{"formula": "WS₂ (dopant: Nb, doping density: 10^20.5/cm³, growth: 1100 °C at anion share 0.65)", "xc": "Our DFT code (r²SCAN)", "remark": "an upper limit", "compensating charge density (log10 of the value in cm⁻³)": 12}
{"formula": "germanium (dopant: gallium, concentration: 10^18.1 atoms/cm³, growth temperature: 575 °C)", "xc": "VASP (PBEsol with hybrid band edges)", "remark": "an upper limit", "compensating charge density (log10 of the value in cm⁻³)": 12}